Calculated properties

With hybrid DFT (HSE06), we obtain for a neutral La vacancy (V<sub>La</sub>) in strontium lanthanum aluminum oxide (SrLa<sub>2</sub>AlO) in P4/mmm (supercell size: 30 atoms, reference: pure elements) (remark: doubtful: it includes the strain energy of another functional's geometry) a formation enthalpy of 0.95 eV.
With DFT (LDA), we obtain for a neutral Mg vacancy (V<sub>Mg</sub>) in lithium magnesium zinc nitride (Li<sub>2</sub>MgZnN<sub>2</sub>) in R3m (supercell size: 24 atoms, reference: pure elements) (remark: doubtful: it includes the strain energy of another functional's geometry) a formation enthalpy of 4.46 eV.